First-principles data

Within LAK, Pb3HgS2Te2 in P3m1 (remark: doubtful: it includes the strain energy of another functional's geometry) is found to have an E_form of -0.37 eV atom⁻¹.
Cd2Hg3SSeTe3 in Cm was studied in SevenNet-0 (machine-learned potential), where its S-wave velocity of the polycrystalline material equals 1.179 km/s and its Debye temperature (elastic) equals 123.2 K.
NbSe2I2 in C2/m was studied in LDA, where its atomic volume equals 28.2 Å3/atom.
Within HSE06, Ni2B in I4/mcm (+2% biaxial strain in the (001) plane, other dimensions held) is found to have a DOS within ~0.2 eV of EF of 0.399 states/eV per atom, an E(ε) − E(0) of 13.45 meV atom⁻¹ and a mean biaxial stress (tension positive) of 11.87 GPa.
Within r2SCAN+rVV10, Rb2AuF5 in P4/mmm (remark: doubtful) is found to have a me* of 2.00 m0.
Na2Al2OSe3 in C2 was studied in r²SCAN, where its atomic volume equals 22.0 Å3/atom.
ordered In0.625Al0.375Sb in R3m was studied in optB88-vdW (remark: doubtful: the gap is so narrow that the bands may be crossed or inverted), where its computed band gap Eg equals 0.05 eV.
MgZn3STe3 in Pmm2 was studied in PBEsol (remark: doubtful), where its average ε∞ equals 7.669 and its n∞ (orientational average) equals 2.769.
Within r²SCAN, ZnGeN2 in R-3m is found to have a computed band gap Eg of 1.26 eV. Measurements on ZnGeN2 (Pna21) find a band gap of 3.3 eV (approximate value).
Co2Fe3 in C2/m (-1.2% biaxial strain in the (001) plane) was studied in PBEsol, where its atomic volume equals 10.8 Å3/atom.
Within optB88-vdW, K2HfCl4Br2 in I4/m (remark: doubtful) is found to have an orientationally averaged effective hole mass (harmonic average) of 1.981 m0.
Within r²SCAN, BaMgTl3 in I-4m2 is found to have a lowest zone-center optical phonon frequency (negative if imaginary) of 13.73 cm⁻¹.
Hf2Ti2CN3 in P-3m1 was studied in OFR2, where its E_form equals -1.59 eV atom⁻¹.
Within PBEsol, NbCd3 in Pm-3m is found to have a DOS within ~0.2 eV of EF of 0.423 states/eV per atom, an average vF of 4.772 10⁵ m/s, a directionally averaged bare plasma frequency of 3.922 eV and a (ρλ)_avg over directions of 17.77 10⁻¹⁶ Ω m².
Within r²SCAN, TaPt2 in Cmcm (+4.5% shear strain between [001] and [100]) (remark: without LO-TO splitting) is found to have a highest-frequency Γ mode without LO–TO splitting of 181 cm⁻¹.
Within PBEsol, Cs2LuAgBr6 in Fm-3m is found to have a C44 of 8.61 GPa, a Poisson's ratio (Voigt–Reuss–Hill average) of 0.339, a longitudinal wave velocity of the polycrystalline aggregate of 2.797 km/s, a S-wave velocity of the polycrystalline material of 1.381 km/s and a Debye temperature (elastic) of 143.3 K.